Calculated properties

* ordered Hf0.5Zr0.5O2 [#7], W_Hf–La_Hf complex, polar orthorhombic phase, Hf and Zr in alternate (001) planes, charge -1, spin 1, about C1 symmetry, nucleus: Zr with 7 O at 2.01 to 2.34 Å, 3.44 Å from the atom with the most spin: PBEsol on HSE06 geometries (remark: hardly checked against measurements for such a metal; the isotropic part is numerically unsure by about 3 MHz; the isotropic part lacks core polarization) isotropic ⁹¹Zr hyperfine coupling a -4.91 MHz
* amorphous In-Ga-Zn oxide (In:Ga:Zn = 10:1:1), O atom (bonded to 3 In; 2.86 Å from the defect) at interstitial H (charge -1; as H on metal; nearest metals Zn at 1.9 Å, Ga at 2.0 Å, In at 2.1 Å, In at 3.1 Å and In at 3.1 Å): HSE06 on r2SCAN geometries (remark: such values missed their lab check; a learned potential made the glass; usually not the lowest form at this charge) quadrupole coupling C_Q of ¹⁷O 5.71 MHz
* monoclinic gallium(III) oxide, Nb_Ga, charge +1, spin 1/2, on the Ga site with 6 O at a mean 2.00 Å, about Cs symmetry, nucleus: Nb with 6 O at 1.97 to 2.14 Å, part of the defect and with the most spin: HSE06 (remark: transition-metal guests' couplings missed their lab check; much of the isotropic part may be the PAW potential's error; the PAW potential put a test molecule's isotropic part far off; the orbital term is left out, and may be large) isotropic ⁹³Nb hyperfine coupling a -151 MHz
* non-crystalline Ga-Zn oxide of metal composition Ga:Zn = 1:2, Zn atom (bonded to 4 O at 1.93 to 2.10 Å), defect-free, melt-quenched sample 3: HSE06 on r2SCAN geometries (remark: such values missed their lab check; a learned potential made the glass) quadrupole coupling C_Q of ⁶⁷Zn 20.8 MHz
* zirconium diboride (ZrB2) [#191], vacancy-mediated migration of Bi, substitutional on the Zr site, paired with V_Zr: r2SCAN Bader charge of Bi (in the lowest state) 0.89 e, magnetic moment of Bi (in the lowest state) 0 μB, relaxation volume (in the lowest state) 4.1 Å³, shortest Bi-B distance (in the lowest state) 2.49 Å, shortest Bi-Zr distance (in the lowest state) 3.02 Å
* α-aluminum oxide [#167], Tc_Al, total magnetic moment 1 μB for q = -1 and 0 μB for q = -2: HSE06 (remark: a lower electronic state was found; such barriers missed their lab check, and real ones can be far lower) classical capture barrier from the configuration-coordinate curves (electron capture at charge -1) 0.00 eV, Marcus capture barrier (electron capture at charge -1) 0.00 eV
* the reaction Al(N(CH3)2)3* → Al(N(CH3)2)2* + N(CH3)2* on Al/Ni-terminated NiAl(110) precovered with 2.4 dmap per nm², 1.64 nm² cell, dmap: 1-dimethylamino-2-propoxide: harmonic transition-state theory on optB88-vdW//rev-vdW-DF2 (remark: the same calculation in rev-vdW-DF2 missed its lab check on clean surfaces' barriers; the layer has a lower arrangement that the search missed; the surface itself rearranges; the layer rearranges into a higher form than its reference, and a lower one may exist; any barrier to entering the layer is left out; may be too fast, as any rise to the separated fragments isn't counted) log10 of the reaction probability per collision from the gas (300 °C, if the layer doesn't block it) -4.8
* ordered Ga0.875Al0.125As [#216], Hf_Al, chemically ordered alloy: DD-RSH-CAM (remark: this method missed its lab check on levels) zero phonon line (hole capture at charge 0) 1.37 eV, relaxation energy (hole capture at charge 0) 0.08 eV, emission peak if radiative (hole capture at charge 0) 1.30 eV, emission width at 300 K (hole capture at charge 0) 0.15 eV
* baddeleyite-type hafnia, O_i–H_i complex, N↑ − N↓ equivalent to 1 μB at q = -2 and 0 μB at q = -3, higher-lying local minimum at q = -3: HISS + one-dimensional multiphonon theory with HSE06 coupling (remark: one charge is never the lowest (negative U); the pair isn't bound at some charges; one vibration describes it poorly; the host also self-traps holes; other routes probably dominate; such values missed their lab check badly, and real capture can be far faster) direct multiphonon capture cross-section at 300 K (hole capture at charge -3) 2.4e-19 cm²
* an O vacancy near the interface of amorphous SiO2 on monolayer MoS2, 4.5 Å into the amorphous SiO2 from interface 1, total charge 0, reaction: Si-Si + H2O → Si-OH + H-Si: HISS (remark: one path at one site in one model; may include a change elsewhere in the stack; the products have a lower arrangement; not checked against measurements) energy of the final state relative to the neutral site alone and H2O in the gas -1.07 eV
* titania (TiO2) [#141], anatase, (011)[100] shear, remaining stresses relaxed to zero: RPBE (remark: not checked against measurements; the crystal gives way abruptly) engineering shear strain at the peak stress 17.1 %
* aluminum nitride (AlN), C_N–C_N complex, charge state +3, Cs symmetry: RPBE at r2SCAN's lattice bond length C-C (at the defect) 1.357 Å
* H diffusion into the stepped Ir(211) surface, initial state: most stable subsurface site down to 2.15 Å, final state: most stable site 2.15–4.3 Å deep, moving atom: the most weakly adsorbed of 11 H per cell (15.1 nm⁻²), others remain adsorbed: BEEF-vdW on rescaled rev-vdW-DF2 geometries (remark: not checked against measurements; not the effective barrier, as the route passes a lower minimum that would trap the atom) energy of the saddle point relative to the starting site (without zero-point energy) 0.35 eV
* non-crystalline Ga-Zn oxide of metal composition Ga:Zn = 1:5, Zn atom (bonded to 4 O at 1.93 to 2.16 Å), defect-free, melt-quenched sample 3: r2SCAN (remark: such values missed their lab check; a learned potential made the glass) quadrupole coupling C_Q of ⁶⁷Zn 30.0 MHz, field-gradient asymmetry η 0.26
* 2×1-reconstructed (100) face of silicon with each row consisting of identically oriented NH2–Si–Si–H dimers, band of the bend of SiH bonded to three Si (6 modes per cell) at the reacting site after the step N-H* + HfCl4 → N-HfCl3* + HCl, slab model with a cell area of 1.2 nm²: r2SCAN+rVV10 (remark: the product may have lower forms) harmonic wavenumber (intensity-weighted mean) 620 cm-1, harmonic wavenumber with D in place of H 461 cm-1
* rutile stannic oxide [#136], Al_Sn–Al_Sn complex, charge 0, spin 1, about C1 symmetry, nucleus: O with 2 Al at 2.12 to 2.17 Å and 1 Sn at 2.21 Å, with the most spin: HSE06 isotropic ¹⁷O hyperfine coupling a -26.2 MHz, axial ¹⁷O hyperfine coupling b (A∥ = a + 2b) -66.6 MHz, quadrupole coupling eQVzz/h of ¹⁷O -13.9 MHz, field-gradient asymmetry η 0.10, net spin on the atom (in its Voronoi cell) 0.920 electrons, net s spin on the atom (in its PAW sphere) 0.013 electrons